HLE16 run on GaAsSiTe [P3m1] finished: hole mass (harmonic mean over directions) = 0.424 m_e
r²SCAN+D3(BJ) run on Rb₂SiP₂ [Ibam] finished: hole mass (harmonic mean over directions) = 0.852 m_e
mBEEF run on ScRbC₂S₆ [R3̄] (remark: doubtful) finished: hole mass (harmonic mean over directions) = 1.353 m_e
DFT (PBEsol) run on Au₂SrBa₃O₄Br₂ [Cm] finished: hole mass (harmonic mean over directions) = 4.861 m_e, shear modulus (Hill average) = 14.66 GPa, Young's modulus (Hill average) = 39.81 GPa, Poisson's ratio (Hill average) = 0.357, longitudinal speed of sound in a polycrystal = 3.285 km/s
DFT (PBEsol) run on Zn₃Ca₂Se₃TeS [Cm] finished: hole mass (harmonic mean over directions) = 0.372 m_e, shear modulus (Hill average) = 16.97 GPa, Young's modulus (Hill average) = 45.12 GPa, Poisson's ratio (Hill average) = 0.329, longitudinal speed of sound in a polycrystal = 3.849 km/s
AK13 run on SrAlGaGe2O8 [P3] (remark: doubtful) finished: hole mass (harmonic mean over directions) = 8.197 m_e
DFT (PBEsol) run on In₂YKBr₆ [R3] finished: hole mass (harmonic mean over directions) = 1.377 m_e, shear modulus (Hill average) = 3.04 GPa, Young's modulus (Hill average) = 8.47 GPa, elastic constant C11 = 22.53 GPa, elastic constant C12 = 18.26 GPa
MS0 run on LuNaPoTe [R3m], SL with (m, n) = (1, 1) finished: hole mass (harmonic mean over directions) = 0.259 m_e
GLLB-SC run on SnSrN₂ [I4̄2d] finished: hole mass (harmonic mean over directions) = 1.054 m_e
r2SCAN meta-GGA run on ZnLi₂Br₄ [P4̄2m] finished: hole mass (harmonic mean over directions) = 1.296 m_e
r2SCAN meta-GGA run on In6P5N [C222] finished: hole mass (harmonic mean over directions) = 0.120 m_e
r2SCAN meta-GGA run on Nb₃LiO₈ [C2/c] finished: hole mass (harmonic mean over directions) = 1.945 m_e